Task: estimate the PET-OMAD-S (machine-learned potential) result for A15 Nb3Si.
Answer: formation energy -0.41 eV/atom

Task: estimate the PET-MAD-S 1.6 (machine-learned potential) result for trigonal titanium niobium boride TiNbB [No. 156].
Answer: formation energy -0.32 eV/atom

Q: What does PBEsol give for rhombohedral magnesium tin sulfide Mg3Sn2S2 [No. 166]?
A: The formation energy is -0.38 eV/atom.

Q: What does LDA give for WAlN2 [P3m1] (remark: doubtful: it includes the strain energy of another functional's geometry)?
A: The formation energy is -0.91 eV/atom.

Task: estimate the r²SCAN result for tetragonal Ge3C [No. 115].
Answer: formation energy 0.53 eV/atom

Q: What does PBEsol give for tetragonal WCo2Ag intermetallic [No. 123]?
A: The formation energy is 0.43 eV/atom.

Q: What does r²SCAN give for tetragonal TiCuAl intermetallic [No. 107] (remark: doubtful: it includes the strain energy of another functional's geometry)?
A: The formation energy is -0.31 eV/atom.

Q: What does r²SCAN give for rhombohedral MgGeO3 [No. 167] (remark: doubtful: it includes the strain energy of another functional's geometry)?
A: The formation energy is -2.12 eV/atom.
In the lab, MgGeO3 (phase not stated) shows a formation enthalpy of -1208.3 kJ/mol (298 K).

Task: estimate the PBEsol result for Nb3W3Al2 [R32].
Answer: formation energy -0.12 eV/atom

Q: What does rSCAN give for 2H-SiGe?
A: The formation energy is 0.04 eV/atom.

Q: What does PBEsol give for cubic vanadium iron phosphide VFeP [No. 216]?
A: The formation energy is -0.80 eV/atom.

Q: What does PBE give for NbZrN2 [P-6m2]?
A: The formation energy is -1.44 eV/atom.

Q: What does LDA give for tetragonal In3P2N [No. 119]?
A: The formation energy is -0.09 eV/atom.

Task: estimate the WC result for trigonal zirconium hafnium nitride Zr2HfN3 [No. 164].
Answer: formation energy -2.19 eV/atom

Task: estimate the r²SCAN result for NbMo2B6 [R-3m].
Answer: formation energy -0.45 eV/atom

Task: estimate the PBE result for Ba3Al3SiGe2H3 [R3].
Answer: formation energy -0.51 eV/atom

Q: What does PBEsol give for TiNbRu2 [P4/mmm]?
A: The formation energy is -0.48 eV/atom.

Task: estimate the PET-OMat-S (machine-learned potential) result for trigonal Ga2Al2P3As [No. 156].
Answer: formation energy -0.48 eV/atom

Q: What does PBEsol give for tetragonal Zn2HgSSe2 [No. 119]?
A: The formation energy is -0.53 eV/atom.

Task: estimate the r²SCAN result for rhombohedral zirconium titanium nitride ZrTiN2 [No. 166].
Answer: formation energy -1.93 eV/atom

Q: What does PBEsol give for ZrTaCN [P3m1]?
A: The formation energy is -1.18 eV/atom.

Task: estimate the SCAN result for tetragonal AlPS4 [No. 82].
Answer: formation energy -0.72 eV/atom

Q: What does PBE give for hexagonal TiWCo6 intermetallic [No. 187]?
A: The formation energy is -0.15 eV/atom.

Q: What does PBEsol give for tetragonal Ti2NbRu3 intermetallic [No. 123]?
A: The formation energy is -0.57 eV/atom.

Task: estimate the PET-MAD-S 1.6+D3(BJ) (machine-learned potential) result for tetragonal Li2Zn2AsP [No. 115] (m/n superlattice, m = 2, n = 2).
Answer: formation energy -0.67 eV/atom

Q: What does PBEsol give for tetragonal RhCuAl2 intermetallic [No. 123]?
A: The formation energy is -0.66 eV/atom.

Task: estimate the TPSS result for tetragonal Hf2ZrC2N [No. 107] (remark: doubtful: it includes the strain energy of another functional's geometry).
Answer: formation energy -1.38 eV/atom

Q: What does RPBE give for TaMoCN [P3m1] (remark: doubtful: it includes the strain energy of another functional's geometry)?
A: The formation energy is -0.43 eV/atom.

Task: estimate the r²SCAN+SOC result for tetragonal Ti2NbCN2 [No. 107] (remark: doubtful: it includes the strain energy of another functional's geometry).
Answer: formation energy -1.44 eV/atom

Task: estimate the PBEsol result for cubic TaWMo2 intermetallic [No. 225].
Answer: formation energy -0.14 eV/atom

Q: What does MS2 give for tetragonal lithium bismuth antimonide Li6BiSb [No. 123] (m/n superlattice, m = 1, n = 1) (remark: doubtful: it includes the strain energy of another functional's geometry)?
A: The formation energy is -0.60 eV/atom.

Task: estimate the PBE result for AlCu [P4/nmm].
Answer: formation energy -0.15 eV/atom
Experiment gives AlCu (η2, C2/m) a formation enthalpy of -39.9 kJ/mol.